amorphous InGaZnO4 of low density (4.75 g/cm³), In atom (bonded to 5 O at 2.09 to 2.29 Å), defect-free, quenched sample 8 by r²SCAN with semicore states (remark: such values missed their lab check, which had only other elements; a learned potential made the glass) → indium-115 quadrupolar coupling C_Q 313 MHz